Calculated properties

crystal  space group  case  functional  remark  result
amorphous In-Ga-Zn-O (In:Ga:Zn = 2:1:1)  -  O atom (bonded to 3 In and 1 Zn; 3.69 Å from the defect) at an O vacancy holding one H (charge +1; as H on metal; the missing O was bonded to 1 In and 2 Ga; nearest metals In at 1.9 Å, Ga at 2.4 Å, Ga at 2.7 Å, Zn at 3.2 Å and Zn at 3.3 Å)  LAK on r2SCAN geometries  such values missed their lab check; a learned potential made the glass; the sign means little, as η is near 1  ¹⁷O quadrupole coupling C_Q (eQV_zz/h) 2.55 MHz
amorphous indium-gallium oxide (2:1 In:Ga)  -  In atom (bonded to 6 O; 3.70 Å from the defect) at an O vacancy holding one H (charge +1; as H on metal; the missing O was bonded to 1 In and 2 Ga; nearest metals Ga at 2.1 Å, Ga at 2.5 Å, In at 3.1 Å, Ga at 3.2 Å and Ga at 3.6 Å)  DFT-r2SCAN  such values missed their lab check, which had only other elements; a learned potential made the glass  ¹¹⁵In quadrupole coupling C_Q (eQV_zz/h) -124 MHz; quadrupolar asymmetry parameter ηQ 0.81
4H-SiC  -  nitrogen interstitial, at the energy minimum of the migration path  DFT-r2SCAN  a rival form or path lies close; not checked against measurements  defect relaxation volume for q = 0 11.5 Å3
O/Co(0001) adlayer system with atomic O  -  slab area 0.85 × 10⁻¹⁴ cm² per cell  rev-vdW-DF2  -  surface work function at 1.2 adsorbates/nm² 5.33 eV; mean Bader partial charge summed over each adsorbate, at 1.2 adsorbates per square nanometer -0.93 e; surface work function at 4.7 adsorbates/nm² 5.73 eV; mean Bader partial charge summed over each adsorbate, at 4.7 adsorbates per square nanometer -0.91 e; surface work function at 7.1 adsorbates/nm² 6.18 eV; mean Bader partial charge summed over each adsorbate, at 7.1 adsorbates per square nanometer -0.88 e
neutral Sn atom interacting with a neutral Ta atom in vacuum  -  lowest unrestricted SCF solution located  scalar-relativistic r2SCAN  -  number of spin-up minus spin-down electrons with the atoms 0.45 Å apart 1; number of spin-up minus spin-down electrons with the atoms 0.5 Å apart 1; number of spin-up minus spin-down electrons with the atoms 0.6 Å apart 1; number of spin-up minus spin-down electrons with the atoms 0.7 Å apart 1; number of spin-up minus spin-down electrons with the atoms 0.8 Å apart 1; number of spin-up minus spin-down electrons with the atoms 0.9 Å apart 1
Al(N(CH3)2)(Cp)_ads → Al(Cp)_ads + N(CH3)2_ads on IrAl(110) (Al/Ir termination, Cp = cyclopentadienyl)  -  -  optB88-vdW//rev-vdW-DF2  this method puts whole depositions too far uphill  ΔE_rxn (species adsorbed separately) 0.29 eV
amorphous indium-gallium oxide (1:2 In:Ga)  -  O atom (bonded to 3 Ga; to 1 In and 3 Ga without the defect; 2.77 Å from the defect) at an O vacancy holding one H (charge -1; as H on metal; the missing O was bonded to 1 In and 3 Ga; nearest metals In at 2.0 Å, Ga at 2.1 Å, Ga at 2.2 Å, Ga at 2.4 Å and Ga at 3.2 Å)  LAK on r2SCAN geometries  such values missed their lab check; a learned potential made the glass; metals trap two of the electrons, and in HSE06 such forms are almost never as stable as charge +1  ¹⁷O quadrupole coupling C_Q (eQV_zz/h) 3.42 MHz
tetragonal (P42/nmc) HfO2 doped with V on 12.5% of the cation sites and charge-compensating vacancies on 3.12% of the cation sites  -  σ = 0, single SQS configuration, Hf27V4O64  DFT-PBEsol  not checked against measurements; the tetragonal cell is distorted, and is tetragonal only on average  ε∞ (mean) 5.41
Mg/Ti co-substituted GaN in the layered hexagonal phase, kept flat, with cation-site fractions of 12.5% and 12.5%, respectively  -  σ = 0, single SQS configuration, Ga36Mg6Ti6N48  r2SCAN+rVV10  -  average Bader charge of Ga 1.70 e; average Bader charge of Ti 2.06 e; average Bader charge of Mg 1.71 e; average Bader charge of N -1.74 e
β-Si3N4(0001) surface with 6.0 NH2 and 6.0 NH groups per nm²  -  etch step (*N)2SiF2 + H2(g) → (*N)SiHF2 + *NH (H2 breaking the Si-N back bond; once the site has reacted with 1 HF; the site also has a dative bond to *NH2), periodic surface cell, 1.50 nm² in area  r2SCAN+rVV10  not checked against measurements  reactant adsorption energy before reaction (negative means binding) -0.09 eV
CuAl2  I4/mcm  antisite disorder, long-range order parameter 0.51, where 1 is ordered and 0 random, atoms at rest, averaged over directions  LDA + Kubo-Greenwood on PBEsol geometries  not checked against measurements; the lattice partly rebuilt itself on relaxing; a cell changed shape, which a film might not allow  ρ0 34.1 μΩ-cm
non-crystalline SiO2 with 4.1 surface OH groups per square nanometer  -  B2H6 adsorbed, surface cell area 1.45 nm², p = 10 Pa  transition-state theory on r2SCAN+rVV10  not checked against measurements; one patch of a glass that a learned potential made; the slab has a lower form  log₁₀ of the equilibrium fractional surface coverage of the undissociated molecule at 250 °C, reactions excluded -7.3